First-principles data

Ag1 O8 Sc1 W2 (C2/m) by HSE → calculated direct gap E_g^dir 4.25 eV, calculated E_gap with SO coupling 4.16 eV, ρ_calc 7.55 g cm⁻³, energy above the lowest-energy combination of other phases 56 meV/atom